crystal; space group; case; functional; remark; result
monoclinic ZrO2; P21/c; Ga on Zr's site next to Nb on Zr's site, charge +1, spin 1/2, about C1 symmetry, nucleus: Zr with 7 O at 2.04 to 2.31 Å, 2.31 Å from the atom with the most spin; DD-PBE0 on HSE06 geometries; a lower, rearranged state exists; "quadrupole coupling eQVzz/h of ⁹¹Zr -30.4 MHz; net spin on the atom (in its Voronoi cell) -0.010 electrons"
HfZrO4; Pc; C on O's site next to Si on Hf's site, polar orthorhombic phase, Hf and Zr in alternate (001) planes, charge +1, spin 1/2, on the O site with 2 Hf and 1 Zr at a mean 2.11 Å, about C1 symmetry, nucleus: Zr with 7 O at 2.09 to 2.26 Å, 3.12 Å from the atom with the most spin; HSE06; -; "quadrupole coupling eQVzz/h of ⁹¹Zr -38.8 MHz; field-gradient asymmetry η 0.81; net spin on the atom (in its Voronoi cell) 0.010 electrons; net s spin on the atom (in its PAW sphere) 0.003 electrons; net p spin on the atom (in its PAW sphere) 0.001 electrons; net d spin on the atom (in its PAW sphere) 0.007 electrons"